Calculations on an O atom (of a hydroxyl; neighbours Zn at 2.02 Å (which has 3 O), Zn at 2.14 Å (5 O), In at 2.37 Å (6 O); H at 0.966 Å; 0.97 Å from the defect) at interstitial H (charge -1; as a hydroxyl; nearest metals Zn at 2.5 Å, Ga at 2.7 Å, Zn at 2.7 Å, In at 2.8 Å and Zn at 2.8 Å) in amorphous InGaZnO4 (a-InGaZnO4) with LAK ΔSCF on r2SCAN geometries (remark: a learned potential made the glass; metals trap two of the electrons, and in HSE06 such forms are almost never as stable as charge +1; includes a lasting rearrangement of the glass; without the cell's charged background, about 0.2 eV higher per unit of positive charge) yield an oxygen 1s core-level binding energy minus its mean value in the film without defects of 1.13 eV.